Computed values

crystal; case; method; remark; result
non-crystalline In–Ga–Zn oxide with [In]:[Ga]:[Zn] = 1:3:2; "In atom (bonded to 5 O; 2.23 Å from the defect) at an O vacancy (charge 0; the missing O was bonded to 2 In and 1 Ga; nearest metals Ga at 1.6 Å, In at 1.7 Å, In at 2.2 Å, Zn at 2.7 Å and Ga at 2.7 Å)"; LAK on r²SCAN geometries; "such values missed their lab check, which had only other elements; a learned potential made the glass; the sign means little, as η is near 1"; quadrupole coupling C_Q of ¹¹⁵In 202 MHz
amorphous InGaZnO4 with a low mass density of 4.75 g cm⁻³; "In atom (bonded to 5 O; 3.08 Å from the defect) at interstitial H (charge +1; as a hydroxyl; nearest metals Ga at 2.2 Å, Zn at 2.3 Å, Zn at 2.4 Å, In at 3.1 Å and Ga at 3.1 Å)"; r²SCAN; "such values missed their lab check, which had only other elements; a learned potential made the glass; includes a lasting rearrangement of the glass"; "quadrupole coupling C_Q of ¹¹⁵In -209 MHz; field-gradient asymmetry η 0.85"
non-crystalline In–Ga–Zn oxide with [In]:[Ga]:[Zn] = 2:1:3; "In atom (bonded to 6 O; 3.85 Å from the defect) at an O vacancy holding two H (charge 0; as two H on metals; the missing O was bonded to 1 In, 1 Ga and 2 Zn; nearest metals Ga at 1.9 Å, Zn at 2.1 Å, Zn at 2.1 Å, In at 2.4 Å and Zn at 3.3 Å)"; r²SCAN; "such values missed their lab check, which had only other elements; a learned potential made the glass"; "quadrupole coupling C_Q of ¹¹⁵In -261 MHz; field-gradient asymmetry η 0.70"
non-crystalline In–Ga–Zn oxide with [In]:[Ga]:[Zn] = 3:1:1; "In atom (bonded to 5 O; 3.03 Å from the defect) at interstitial H (charge +1; as a hydroxyl; nearest metals In at 2.6 Å, In at 2.7 Å, In at 2.8 Å, Ga at 2.8 Å and In at 3.0 Å)"; LAK on r²SCAN geometries; "such values missed their lab check, which had only other elements; a learned potential made the glass"; quadrupole coupling C_Q of ¹¹⁵In -186 MHz
a-InGaO (In:Ga = 3:1); "In atom (bonded to 6 O; 3.04 Å from the defect) at interstitial H (charge +1; as a hydroxyl; nearest metals In at 2.5 Å, In at 2.7 Å, In at 2.7 Å, In at 2.9 Å and In at 3.0 Å)"; r²SCAN; "such values missed their lab check, which had only other elements; a learned potential made the glass; includes a lasting rearrangement of the glass"; "quadrupole coupling C_Q of ¹¹⁵In -92 MHz; field-gradient asymmetry η 0.77"
non-crystalline In–Ga–Zn oxide with [In]:[Ga]:[Zn] = 3:1:2; In atom (bonded to 6 O at 2.07 to 2.58 Å), defect-free, quenched sample 6; r²SCAN with semicore states; "such values missed their lab check, which had only other elements; a learned potential made the glass"; quadrupole coupling C_Q of ¹¹⁵In 380 MHz
amorphous In-Ga-Zn oxide (In:Ga:Zn = 4:2:3); "In atom (bonded to 6 O; 3.45 Å from the defect) at interstitial H (charge -1; as H on metal; nearest metals In at 1.8 Å, In at 2.1 Å, Zn at 2.5 Å, Ga at 2.5 Å and Zn at 3.2 Å)"; LAK on r²SCAN geometries; "such values missed their lab check, which had only other elements; a learned potential made the glass; usually not the lowest form at this charge; the sign means little, as η is near 1"; quadrupole coupling C_Q of ¹¹⁵In -192 MHz
amorphous In-Zn oxide (In:Zn = 2:1); In atom (bonded to 4 O at 2.06 to 2.16 Å), defect-free, quenched sample 1; r²SCAN; "such values missed their lab check, which had only other elements; a learned potential made the glass"; "quadrupole coupling C_Q of ¹¹⁵In -344 MHz; field-gradient asymmetry η 0.43"